First-principles data

At the PBE level, Bi2VSbO8 [P-1, No. 2] shows a density of 7.513 g/cm^3, a ⟨d_NN⟩ of 1.971 angstrom, a lattice parameter a of 4.892 angstrom, a lattice constant b of 5.575 angstrom, a unit-cell parameter c of 6.396 angstrom and a Sb–neighbour distance averaged over the 6 closest atoms of 2.010 angstrom.

At the PET-OMAD-S (machine-learned potential) level, LaCu2Si2(100) surface [I4/mmm, No. 139] (4.1 Å thick) shows a specific surface energy of 1.39 J m-2.

At the PBEsol level, Ba2SrSi6 [P-3m1, No. 164] shows a N(E) within ~0.2 eV of E_F of 0.307 states/eV per atom, a VRH shear modulus G of 38.33 GPa, a VRH Young's modulus of 94.45 GPa, a second-order elastic constant C11 of 128.4 GPa, a second-order elastic constant C12 of 45.59 GPa and a second-order elastic constant C13 of 33.64 GPa.

According to PBEsol, YScIn2N4(11-20) surface [R-3m, No. 166] (5.0 Å thick) has a work function of 3.84 eV.

At the PBE level, the (11-20) surface of LaYO3 [P3m1] (7.6 Å film) (remark: doubtful: it includes the strain energy of another functional's geometry) shows a specific surface energy of 1.01 J m-2.

According to PBE, Co substituting for Ni in FeNiB2 [Amm2] (1 in 6) has a ΔE_sub of -0.27 eV.

At the PBE level, a v_Ga⁰ center in AlGaP2 [P-4m2, No. 115] (periodic cell with 32 atoms) (remark: doubtful: the moment doesn't fit the electron count, so bands are partly filled on this k-mesh) shows a total magnetization of the cell of 1.889 Bohr magnetons and a highest spin moment of any atom of 0.372 Bohr magnetons.

According to PET-OMat-S+D3(BJ) (machine-learned potential), As substituting for Se (next to 3 Sb) in BiSbSe2Br2 [P21/m] (1 in 8) has a ΔE_sub of 1.07 eV.

According to PET-MAD-S 1.6 (machine-learned potential), a neutral H interstitial in TiNbAlC [P-3m1] (32-atom cell, from the pure elements) has a defect formation enthalpy ΔH_f of 0.19 eV.

According to PBE, BaSrHf2O6 [Cmmm, No. 65] has a V/N of 14.5 Å³ per atom.

According to PBE+D3(BJ), a (001)-cut slab of SrH2 (approximately 14 Å thick, with F on the outermost H sites) has an EA of 0.99 eV.

According to PBE, a 2D sheet of ScBiSb2Te6 has a calculated max. energy gap near E_F of 0.879 eV and a calculated gap between the highest occupied and lowest unoccupied levels of 0.879 eV.

At the r2SCAN level, a v_C⁰ center (next to 6 Zr) in Zr3MoC4 [R-3m, No. 166] (periodic cell with 32 atoms) shows an average outward displacement of the defect's nearest neighbors of 0.077 angstrom and a maximum atomic displacement in the host lattice of 0.184 angstrom.

At the PBEsol level, a v_Au⁰ center in auricupride (AuCu3) (periodic cell with 32 atoms) shows a N(E) within ~0.4 eV of E_F of 0.302 states/eV per atom.

At the PBE+D3(BJ) level, a H_i⁰ center in Sb4Se3Te3 [P-1, No. 2] (30-atom host supercell, chemical potentials taken from the elemental phases) (remark: doubtful) shows a defect formation enthalpy ΔH_f of 0.96 eV.

At the PW91 level, HfOs2 [P63/mmc, No. 194] shows a N(E) within ~0.4 eV of E_F of 0.893 states/eV per atom.

At the PBEsol level, a v_O⁰ center (3-fold site) in SnSiO4 [Cmmm, No. 65] (periodic cell with 24 atoms) shows a maximum atomic displacement in the host lattice of 0.235 angstrom.

According to PBEsol, Ge5C(11-20) surface [P3m1, No. 156] (3.8 Å thick) has a VBM depth below vacuum of 4.67 eV.

At the optB86b-vdW level, a Zr_Hf center in C15 HfW2 [Fd-3m, No. 227] (sublattice concentration 1/8) (remark: doubtful: it includes the strain energy of another functional's geometry) shows a ΔE_sub of 0.05 eV.

At the PET-OMAD-S (machine-learned potential) level, HfP(001) surface [Fm-3m, No. 225] (7.9 Å thick) shows a specific surface energy of 0.78 J m-2.

According to HSE03, ScAlN2 [Pmmm, No. 47] ((100) biaxial strain ε = +1.6% (a {110} plane of the underlying cubic structure)) has a calculated max. energy gap near E_F of 1.570 eV and a calculated gap between the highest occupied and lowest unoccupied levels of 1.570 eV.

According to PBEsol, a (110) film of RuTi (about 9 Å thick, with Al for the outermost Ti) has a work function of 4.68 eV.

At the PBE level, a v_Ru⁰ center in marcasite-type RuSb2 [Pnnm, No. 58] (periodic cell with 24 atoms) shows an average outward displacement of the defect's nearest neighbors of -0.050 angstrom and a maximum atomic displacement in the host lattice of 0.117 angstrom.

According to PET-OMAD-S (machine-learned potential), Ti2AlC MAX phase has a formation energy from the elements of -0.76 eV atom⁻¹.